Computed values

W4Mo3 in I4/mmm, #139 was studied in r2SCAN+rVV10 (remark: doubtful), where its density of states within about 0.2 eV of the Fermi energy equals 0.441 states/eV per atom.

Within r2SCAN+rVV10, VRh2 in I4/mmm, #139 is found to have a density of states within about 0.2 eV of the Fermi energy of 1.087 states/eV per atom and a mean Fermi velocity ⟨vF⟩ of 4.148 10⁵ m/s.

Sc4AlC2Pb in P-6m2, #187 was studied in LDA, where its density of states within about 0.2 eV of the Fermi energy equals 0.449 states/eV per atom.

Hg2Pb2SnSe5 in I4/mmm, #139 (at 4 GPa) was studied in LDA, where its density of states within about 0.2 eV of the Fermi energy equals 0.201 states/eV per atom.

Ge2Ga2S5 in P-3m1 (-1.2% biaxial strain in the (0001) plane) was studied in SCAN, where its density of states within about 0.2 eV of the Fermi energy equals 0.114 states/eV per atom.

NiCu3Al3 in R3m, #160 was studied in PBEsol, where its density of states within about 0.2 eV of the Fermi energy equals 0.404 states/eV per atom.

NbW2Ge2Si4 in Fmm2, #42 (-0.75% uniaxial strain along [010]) was studied in r2SCAN, where its density of states within about 0.2 eV of the Fermi energy equals 0.270 states/eV per atom, its E_strained − E_unstrained equals 1.104 meV atom⁻¹ and its uniaxial tensile stress (negative in compression) equals -3.375 GPa.

Within LDA, MoWC2 in P-6m2, #187 is found to have a density of states within about 0.2 eV of the Fermi energy of 0.187 states/eV per atom and a mean Fermi velocity ⟨vF⟩ of 5.347 10⁵ m/s.

D022 niobium trialuminide in I4/mmm, #139 (-2% biaxial strain in the (110) plane) was studied in v2-sregTM, where its density of states within about 0.2 eV of the Fermi energy equals 0.154 states/eV per atom and its mean Fermi velocity ⟨vF⟩ equals 2.869 10⁵ m/s.

Within PBEsol, Co4Ni4N in I4/mmm, #139 (+3.6% uniaxial strain along [001], other dimensions held) is found to have a density of states within about 0.2 eV of the Fermi energy of 1.384 states/eV per atom, a spin polarisation near the Fermi level of -61.49 %, a max. atomic spin moment ms of 1.320 μ_B, an E_strained − E_unstrained of 13.34 meV atom⁻¹ and a uniaxial tensile stress (negative in compression) of 11.57 GPa.

Within PBEsol, MgTaCo2 in Fm-3m, #225 (on the lattice of MgTaRu2) is found to have a density of states within about 0.2 eV of the Fermi energy of 0.501 states/eV per atom, a mean Fermi velocity ⟨vF⟩ of 3.486 10⁵ m/s, a spin polarisation near the Fermi level of 73.18 %, a Hill shear modulus of 63.12 GPa, a VRH-averaged elastic modulus E of 158.2 GPa and a single-crystal elastic constant C11 of 188.1 GPa.

BaAuCu2 in R-3m, #166 was studied in PBEsol, where its density of states within about 0.2 eV of the Fermi energy equals 0.527 states/eV per atom, its mean Fermi velocity ⟨vF⟩ equals 4.857 10⁵ m/s, its Hill shear modulus equals 17.20 GPa, its VRH-averaged elastic modulus E equals 47.16 GPa, its single-crystal elastic constant C11 equals 127.5 GPa and its single-crystal elastic constant C12 equals 78.92 GPa.

VAl4 in Im-3m, #229 was studied in LDA (remark: doubtful), where its density of states within about 0.2 eV of the Fermi energy equals 1.215 states/eV per atom.

Fe2PtNi3 in P4/mmm, #123 (-0.8% biaxial strain in the (001) plane) was studied in r2SCAN, where its density of states within about 0.2 eV of the Fermi energy equals 0.902 states/eV per atom, its spin polarisation near the Fermi level equals -61.33 % and its max. atomic spin moment ms equals 2.934 μ_B.

Within HSEsol, Ta2WS2Se4 in P3m1 is found to have a density of states within about 0.2 eV of the Fermi energy of 0.350 states/eV per atom.

Within LDA, Au2Al in P63/mmc, #194 is found to have a density of states within about 0.2 eV of the Fermi energy of 0.220 states/eV per atom.

La3Ru2Si3 in C2/m was studied in PBEsol, where its density of states within about 0.2 eV of the Fermi energy equals 0.515 states/eV per atom, its Hill shear modulus equals 36.23 GPa, its VRH-averaged elastic modulus E equals 92.78 GPa, its Poisson's ratio (Voigt–Reuss–Hill average) equals 0.280, its longitudinal acoustic velocity (polycrystalline average) equals 4.236 km s⁻¹ and its transverse elastic wave velocity in the polycrystal equals 2.340 km s⁻¹.

Within r2SCAN, NiGe3S4 in Pmmm, #47 (on the lattice of SnGe3S4) is found to have a density of states within about 0.2 eV of the Fermi energy of 0.174 states/eV per atom, a spin polarisation near the Fermi level of -57.91 % and a max. atomic spin moment ms of 1.469 μ_B.

CrPtGa in P3m1, #156 was studied in HSE06, where its density of states within about 0.2 eV of the Fermi energy equals 0.202 states/eV per atom, its spin polarisation near the Fermi level equals 44.63 % and its max. atomic spin moment ms equals 3.891 μ_B.

GeCrF6 in R-3m, #166 (on the lattice of GeWF6) was studied in r2SCAN, where its density of states within about 0.2 eV of the Fermi energy equals 0.341 states/eV per atom, its spin polarisation near the Fermi level equals 100 % and its max. atomic spin moment ms equals 3.725 μ_B.

Within TASK, CrNbZn4 in F-43m is found to have a density of states within about 0.2 eV of the Fermi energy of 0.328 states/eV per atom, a spin polarisation near the Fermi level of -95.60 % and a max. atomic spin moment ms of 3.699 μ_B.

LiUFe4Sb4 in Cmmm, #65 was studied in r2SCAN, where its density of states within about 0.2 eV of the Fermi energy equals 0.416 states/eV per atom, its spin polarisation near the Fermi level equals 15.83 % and its max. atomic spin moment ms equals 2.748 μ_B.

TaRu2Al5 in I4/mmm, #139 (at 6 GPa) was studied in HISS+SOC, where its density of states within about 0.2 eV of the Fermi energy equals 0.444 states/eV per atom.

Within HSEsol, Ru2Al3 in I4/mmm, #139 is found to have a density of states within about 0.2 eV of the Fermi energy of 0.188 states/eV per atom.

Zr2IrRu3 in R-3m, #166 (+1.5% biaxial strain in the (0001) plane, other dimensions held) was studied in HSE06 (remark: doubtful: the average over energy may be far from the value at the Fermi level itself, and can even change the other way), where its density of states within about 0.2 eV of the Fermi energy equals 0.623 states/eV per atom.

Ag2CuGeSe4 in I-4, #82 (on the lattice of Ag2CuSnSe4) was studied in r2SCAN, where its density of states within about 0.2 eV of the Fermi energy equals 0.740 states/eV per atom.

Within HSE06, Zr2InTe4 in P2/m is found to have a density of states within about 0.2 eV of the Fermi energy of 0.338 states/eV per atom, a Hill shear modulus of 17.53 GPa, a VRH-averaged elastic modulus E of 43.02 GPa, a Poisson's ratio (Voigt–Reuss–Hill average) of 0.227, a longitudinal acoustic velocity (polycrystalline average) of 2.964 km s⁻¹ and a transverse elastic wave velocity in the polycrystal of 1.761 km s⁻¹.

Within LDA (VWN), ZrCuSi in P63/mmc is found to have a density of states within about 0.2 eV of the Fermi energy of 0.487 states/eV per atom.

Ba2In5Al3 in P-4m2 (at 0.5 GPa) was studied in r2SCAN (remark: doubtful), where its density of states within about 0.2 eV of the Fermi energy equals 0.261 states/eV per atom.

InGaNSb in P3m1, #156 was studied in v2-sregTM, where its density of states within about 0.2 eV of the Fermi energy equals 0.284 states/eV per atom.

Within r2SCAN, Sc2AlSb in Cmcm is found to have a density of states within about 0.2 eV of the Fermi energy of 0.492 states/eV per atom, a Hill shear modulus of 36.03 GPa, a VRH-averaged elastic modulus E of 91.66 GPa, a Poisson's ratio (Voigt–Reuss–Hill average) of 0.272, a longitudinal acoustic velocity (polycrystalline average) of 5.239 km s⁻¹ and a transverse elastic wave velocity in the polycrystal of 2.932 km s⁻¹.

K2Ga2S3Se in R3m, #160 was studied in r2SCAN+D3(BJ), where its density of states within about 0.2 eV of the Fermi energy equals 0.561 states/eV per atom.